Formula, Symmetry, Case, Theory, Density of states within about 0.4 eV of the Fermi energy [states/eV per atom]
La2PdZn, P21/m, "Mg substituting for Zn, 1 in 8", hybrid DFT (HSE06), 0.730
Y2GaSnGe, P21/m, "point defect Cd(Ga), substituted fraction x = 1/6", mBEEF, 0.528